Ga4Te2SeS [Cm]; MACE-MPA-0+D3(BJ) (machine-learned potential); formation energy per atom: -0.48 eV/atom